Computed values

With r2SCAN+rVV10, we obtain for CrSiTe4 (C2/m, #12) a highest spin moment in any atom-centred sphere of 2.89 μ_B. Calculations on Sr2NiHfS5 (Cmc21) with r2SCAN yield a highest spin moment in any atom-centred sphere of 1.29 μ_B and an energy by which the best altermagnetic configuration is favored over the best non-altermagnetic one of -14 meV per magnetic atom. With r2SCAN+U+rVV10, we obtain for In4Ti3Br12 (Cm) a highest spin moment in any atom-centred sphere of 1.36 μ_B. Calculations on Al3FeRh4 (P4/mmm, #123) with r2SCAN yield a highest spin moment in any atom-centred sphere of 3.42 μ_B. Calculations on HfCrIn5 (P4/mmm) with r2SCAN yield a highest spin moment in any atom-centred sphere of 3.44 μ_B. With r2SCAN, we obtain for BiMgO6Sc2 (R3, #146) a highest spin moment in any atom-centred sphere of 0.17 μ_B. Calculations on Co2GaRhSc4 (R-3m, #166) with r2SCAN yield a highest spin moment in any atom-centred sphere of 1.53 μ_B. With r2SCAN+U, we obtain for CsPu2F7 (Cmmm) a highest spin moment in any atom-centred sphere of 4.40 μ_B. With r2SCAN+U, we obtain for CoO8P2Sr (C2/m, #12) a highest spin moment in any atom-centred sphere of 0.77 μ_B. With r2SCAN+U, we obtain for Co4MgO8 (C2, #5) a highest spin moment in any atom-centred sphere of 1.04 μ_B and an energy by which the best altermagnetic configuration is favored over the best non-altermagnetic one of -2.3 meV per magnetic atom. Calculations on Y3Co2Al3 (Pnma) with r2SCAN yield a highest spin moment in any atom-centred sphere of 1.11 μ_B and an energy by which the best altermagnetic configuration is favored over the best non-altermagnetic one of -21 meV per magnetic atom. Calculations on C3Mn2Y2 (C2/m, #12) with r2SCAN yield a highest spin moment in any atom-centred sphere of 1.54 μ_B. Calculations on BrPaSe (Pmmn, #59) with r2SCAN+rVV10 yield a highest spin moment in any atom-centred sphere of 1.03 μ_B. With r2SCAN, we obtain for Y3Fe2Ge7 (Cmmm) a highest spin moment in any atom-centred sphere of 1.56 μ_B. Calculations on As2MnPd8 (Cm, #8) with r2SCAN yield a highest spin moment in any atom-centred sphere of 4.24 μ_B. Calculations on FeInMgO4 (Imma, #74) with r2SCAN+U yield a highest spin moment in any atom-centred sphere of 3.86 μ_B. Calculations on BaAlRuO6 (P312) with r2SCAN yield a highest spin moment in any atom-centred sphere of 0.52 μ_B. With r2SCAN+U+rVV10, we obtain for LiNiBr4 (P21/c) a highest spin moment in any atom-centred sphere of 1.32 μ_B and an energy by which the best altermagnetic configuration is favored over the best non-altermagnetic one of -14 meV per magnetic atom. Calculations on MnRu4Ti3 (P4/mmm, #123) with r2SCAN yield a highest spin moment in any atom-centred sphere of 3.77 μ_B. Calculations on ScCo4Ga3 (P4/mmm) with r2SCAN yield a highest spin moment in any atom-centred sphere of 0.89 μ_B and an energy by which the best altermagnetic configuration is favored over the best non-altermagnetic one of -52 meV per magnetic atom. With r2SCAN, we obtain for LaTiSe3 (Pnma) a highest spin moment in any atom-centred sphere of 0.78 μ_B and an energy by which the best altermagnetic configuration is favored over the best non-altermagnetic one of -19 meV per magnetic atom. With r2SCAN+U+rVV10, we obtain for Br3CoRb (P63/mmc, #194) a highest spin moment in any atom-centred sphere of 2.65 μ_B and an energy by which the best altermagnetic configuration is favored over the best non-altermagnetic one of -1.3 meV per magnetic atom. As measured, it has an ordered moment of 3.4 μB (for Co, 4.4 K). Calculations on Ir4MnP3Y2 (P-4m2, #115) with r2SCAN yield a highest spin moment in any atom-centred sphere of 3.10 μ_B. With r2SCAN, we obtain for FeSi4Y2 (Amm2, #38) a highest spin moment in any atom-centred sphere of 1.48 μ_B.